Calculated properties

Within r2SCAN meta-GGA, Zn on the Ge site (Zn<sub>Ge</sub>) in germanium disulfide (GeS<sub>2</sub>) (I-42d) (on 1 of 10 sublattice sites) is found to have a lattice parameter a of 5.540 angstrom, a c lattice constant of 9.288 angstrom, an average bond length at the dopant site (4 nearest neighbors) of 2.311 angstrom and a ΔV<sub>atom</sub>/V<sub>atom</sub> of -1.952 %.
N on the O site (N<sub>O</sub>) in fluorite plutonium dioxide (on 1 of 16 sublattice sites) was studied in HSE06 hybrid DFT, where its total spin magnetic moment of the cell equals 31 Bohr magnetons.
Within r2SCAN meta-GGA, Sn on the Ge site (Sn<sub>Ge</sub>) in Au<sub>6</sub>MgGe (P4/mmm) (on 1 of 4 sublattice sites) (remark: doubtful: the k-mesh, or the interpolation on it, may be too coarse) is found to have a lattice parameter a of 4.086 angstrom and a c lattice constant of 8.505 angstrom.
Zn<sub>3</sub>Al<sub>3</sub>Y<sub>4</sub> (Amm2) was studied in PET-MAD-S 1.6 (machine-learned potential), where its transverse acoustic velocity v<sub>T</sub> in polycrystalline form equals 2.930 km/s and its θ<sub>D</sub>^el equals 345.0 K.
Within TASK, the (010) surface of K2AgAuS2 (C2/m) (9.5 Å film) is found to have an E<sub>vac</sub> − E<sub>CBM</sub> of 0.79 eV.
A (0001)-oriented surface of α-cobalt (P6<sub>3</sub>/mmc) (6.0 Å thick) was studied in HSE06 hybrid DFT (remark: doubtful: the cells may be in different spin or electronic states, so their differences needn't come from the stated change), where its net spin moment equals 1.93 μ_B/atom.
Within HSE06 hybrid DFT, Ga<sub>2</sub>In<sub>5</sub>As<sub>7</sub> (Cm) is found to have a theoretical largest spacing between adjacent energy levels near the Fermi level of 0.350 eV and a theoretical ε(lowest unoccupied) − ε(highest occupied) of 0.350 eV.
Within HSE06 hybrid DFT, Mn<sub>5</sub>Te<sub>6</sub> (R-3) (remark: doubtful: it relaxed to a cell whose proportions differ from the given one's by over 8%) is found to have a ΔH<sub>f</sub> of -0.57 eV atom⁻¹.
Within r2SCAN+D3(BJ), VPt2S4Te2 (P-1) is found to have a lattice parameter a of 3.550 angstrom, a b of 5.839 angstrom and a c lattice constant of 9.567 angstrom.
Pb on the Al site (Pb<sub>Al</sub>) in AlRh<sub>5</sub> (Cmmm) (on 1 of 6 sublattice sites) was studied in DFT (PBEsol), where its near-Fermi-level density of states (DOS, window half-width ≈ 0.4 eV) equals 1.141 states/eV per atom.
Within BEEF-vdW, Ca4AuSnN2 (Amm2) (remark: doubtful: it includes the strain energy of another functional's geometry) is found to have a ΔH<sub>f</sub> of -0.77 eV atom⁻¹.
Sn substituting for Mg in MgYZn4 (P6/mmm) (1 in 6) was studied in r2SCAN-L (remark: doubtful: it includes the strain energy of another functional's geometry), where its substitution energy E<sub>sub</sub> equals 0.41 eV.
Mo on the Ga site (Mo<sub>Ga</sub>) in chalcopyrite copper gallium telluride (on 1 of 10 sublattice sites) was studied in r2SCAN meta-GGA, where its theoretical largest spacing between adjacent energy levels near the Fermi level equals 0.556 eV and its theoretical ε(lowest unoccupied) − ε(highest occupied) equals 0.556 eV. Experiment gives undoped CuGaTe2 (chalcopyrite, I-42d) a band gap of 1.24 eV (direct).
Within DFT (PBEsol), a neutral vacancy on the Be sublattice (V<sub>Be</sub>) in HgCdBeTe<sub>3</sub> (Cm) (36-atom supercell, referenced to the pure elements) is found to have a defect formation enthalpy ΔH<sub>f</sub> of 1.51 eV.
ZrTi<sub>2</sub>CrN<sub>4</sub> (R3m) was studied in HSE06 hybrid DFT (remark: doubtful: it includes the strain energy of another functional's geometry), where its ΔH<sub>f</sub> equals -1.50 eV atom⁻¹.
Within r2SCAN+SOC, the (100) surface of Mg5HfAu6 (C2/m) (20.9 Å film) is found to have a theoretical electronic band gap of 0.00 eV.